Calculated properties

Al4Tb [Imma, No. 74]
functional: r²SCAN
calculated band gap: 0.00 eV

GaS (gallium(II) sulfide), atomically thin sheet
functional: HSE06@PBE
calculated band gap: 3.26 eV